First-principles data

ωB97M-V//ωB97X-D3(BJ) run on gas-phase dissociation AlMe2(NiPr2)⁺ → AlMe(NiPr2) + CH3⁺ (remark: not checked against measurements) finished: E_diss at 0 K = 6.20 eV